Simulation summary

Formula, Symmetry, Case, Theory, Remark, Distance between Ta and its nearest neighbor Se in the +5 charge state [Å]
monoclinic As2Se3, No. 12, Ta_i center, r2SCAN+rVV10, the guest may have taken a host atom's site, 2.51